| formula | symmetry | case | theory | remark | result |
|---|---|---|---|---|---|
| hydroxylated α-quartz SiO₂(0001) (9.7 geminal silanols/nm²) | - | etch step (*O)SiF3 + H2(g) → *OH + SiHF3(g) (H2 breaking the last Si-O back bond; once the site has reacted with 1 HF), 1.44 nm² slab model | HSE06-D3(BJ)//r2SCAN+rVV10 | not checked against measurements | E_ads of the reactant (negative if bound) -0.10 eV; E_rxn (non-interacting products minus non-interacting reactants) 0.93 eV; ΔE_rxn from isolated reactants to adsorbed products (before desorption) 0.53 eV; desorption energy of the gas-phase product 0.40 eV |
| cubic In₂O₃ | - | substitutional Cu impurity at the In site (Cu_In), charge -1, spin 1/2, on the In site with 6 O at a mean 2.19 Å, about C2 symmetry, nucleus: O with 3 In at 2.07 to 2.14 Å, 2.43 Å from the atom with the most spin, mean of 2 alike | DD-PBE0 on HSE06 geometries | - | isotropic part of the ¹⁷O hyperfine tensor 2.86 MHz; ¹⁷O anisotropic hfi parameter (A∥ − a)/2 -0.51 MHz; Voronoi atomic spin population ρ -0.003 electrons |
| a-InGaO (In:Ga = 1:1) | - | O atom (neighbours In at 2.07 Å (which has 5 O), In at 2.07 Å (6 O), In at 2.08 Å (6 O)), quenched sample no. 2, free of defects, convolved with a 1 eV broadening function, energies calibrated on the observed peak of ZnO | LAK with a full core hole on r2SCAN geometries | such values missed their lab check; a learned potential made the glass | X-ray absorption onset E_onset at the O K edge (0.25 Mb criterion) 531.30 eV; O K-edge XAS intensity-weighted average energy (IWAE, 528–548 eV) 538.27 eV; location of the 1st of 3 maxima in the O K-edge absorption cross-section 532.7 eV; absorption peak position E_peak at the O K edge (peak 2 of 3) 539.2 eV; O K-edge absorption peak energy (3rd of 3 peaks) 545.6 eV |
| aqueous cleavage of the Si-C bond of Si(OH)3-CH2NH2 (a cluster model of a low-k film, as made or after a plasma) by OH⁻ | - | associative attack at 1 molar etchant, with 3 more water molecules included explicitly | ωB97M-V/C-PCM//B3LYP-D4 | this method missed its lab check; the change with temperature is unreliable | log10(k_Eyring/s⁻¹) per bond at 80 °C with 1 mol/L etchant -2.4 |
| wz-Al₀.₇₅Sc₀.₂₅N with a cation-site Ga concentration of 16.7% | - | fully relaxed, one Al₂₈Sc₁₂Ga₈N₄₈ SQS, uniform switching through the layered hexagonal (P6_3/mmc) structure | r2SCAN+rVV10 | this method missed its lab check; real films switch at far lower fields | forward intrinsic coercive field (maximum-slope estimate from the switching path) 21.1 MV/cm; homogeneous-switching coercive field from the path's steepest slope, backward 20.6 MV/cm |
| a-InGaZnO₄ cooled at a rate of 3 × 10¹² K/s | - | O atom (bonded to 2 In, 1 Ga and 1 Zn; to 1 In, 1 Ga and 1 Zn without the defect; 2.44 Å from the defect) at interstitial H (charge -1; as H on metal; nearest metals In at 1.8 Å, Zn at 1.9 Å, Zn at 2.1 Å, Zn at 2.3 Å and In at 3.2 Å) | DFT-r2SCAN | such values missed their lab check; a learned potential made the glass; usually not the lowest form at this charge; includes a lasting rearrangement of the glass | ¹⁷O C_Q 3.97 MHz; quadrupolar asymmetry parameter ηQ 0.85 |
| N_2O≡Si dangling bond near the Si(001)/Si₂N₂O interface | - | 3.5 Å into the amorphous Si2N2O from interface 1, total charge 0, reaction: Si-H + HF → Si-F + H2 | HISS | one path at one site in one model; not checked against measurements | forward reaction barrier 1.64 eV |
| hydrogenated a-SiC containing 42 atom % H (Si₄₀C₄₄H₆₀ supercell) | - | reaction Si-C + HF → Si-F + H-C of one molecule with one Si-C bond, at one 1.9 Å bond picked for a low transition state, with the attacked Si bonded to 4 C, and the leaving C to 4 Si at angles of 86°, 121° and 122° to the bond, with the molecule beside it, before it reacts | r2SCAN+rVV10 | the glass is a bond-switching model | d(Si–C) between the attacked and leaving atoms 1.92 Å; Si(attacked)–F(molecule) distance 3.14 Å; F(molecule)–H(transferred) distance 0.97 Å; interatomic distance between the departing C and the migrating H 1.82 Å |
| initially bare amorphous HfO₂ slab with 2.5 O/nm² removed and 2 Cl added in place of each | - | removal of one surface atom as HfCl4(g), A = 1.20 nm² per surface cell | r2SCAN+rVV10 | not checked against measurements; a rebuilt layer, which a real surface needn't reach; an upper bound; one patch of a glass that a learned potential made | energy cost of removal at the easiest site found, with any ligands abstracted from the surface 5.76 eV |
| the aqueous cleavage of the Zr-O bond of Zr(OH)2F-OZr(OH)3 (a cluster model of ZrO2) by water | - | 3 further explicit waters, in pure water, hydrolysis | r2SCAN-D4/SMD//B3LYP-D4 | this method missed its lab check; the metal has fewer neighbors than in many solids, so may react far more easily than its film; the metal may hold too few waters; ωB97M-V's barriers on metals are below measured ones; forms with a further bridge, which can be much lower, were left out | Δ‡G at 25 °C (greatest increase from the reactants or any preceding local minimum) 48.3 kJ mol⁻¹; log10 of the per-bond transition state theory rate in s⁻¹ at 25 °C in pure H2O 4.3 |
| Re | P6₃/mmc | substitutional P solute on the Re site at the (0001) deformation fault (I2) | DFT-r2SCAN | - | Q_Bader(P), site nearest the fault plane -0.62 e; shortest interatomic distance from P at the site adjacent to the fault plane (closest site) 2.763 Å; QTAIM charge of P at a site remote from the fault -0.67 e; dNN(P) far from the fault 2.727 Å; relaxation volume Ω_rel in the bulk-like region distant from the fault -2.0 Å^3 |
| GaAs (space group F-43m) doped with 8.1×10²⁰ cm⁻³ Te occupying 3.7% of the As sublattice | - | neutral dopants on a regular lattice, r2SCAN cell of the dopant-free crystal, SOC off | HSE06 on r2SCAN geometries | not checked against measurements | valence-band shift ΔEv relative to the undoped crystal, aligned at the host cores -0.068 eV; remaining spectral weight at the top of the valence band 99 %; Te contribution to the valence band maximum 3.2 %; EC(doped) − EC(undoped) with the host cores aligned -0.068 eV; spectral weight retained by the conduction band edge 98 %; CBM weight on Te 0.9 % |